Bi6Se2S4Te3 (space group Cm) by HSE06+D3 → mean distance from Se to its 3 nearest neighbours 2.847 Å, mean distance from S to its 3 nearest neighbours 2.737 Å
BiSc3Se6 (space group P21/m) by r²SCAN → mean distance from Se to its 3 nearest neighbours 2.750 Å
SnInCuTeSe3 (space group P1) by HSE06 → mean distance from Se to its 3 nearest neighbours 2.551 Å
TaSe2 (space group C2/m) by r2SCAN+D3(BJ) → mean distance from Se to its 3 nearest neighbours 2.597 Å
Re2Mo2S5Se3 (space group Pm) by r2SCAN+D3(BJ) → mean distance from Se to its 3 nearest neighbours 2.534 Å
TaMo3Se6Te2 (space group Cm) by r2SCAN+D3(BJ) → mean distance from Se to its 3 nearest neighbours 2.545 Å
GaIn3TeSe3 (space group Pm) by r2SCAN+D3(BJ) → mean distance from Se to its 3 nearest neighbours 2.609 Å, mean distance from Te to its 3 nearest neighbours 2.793 Å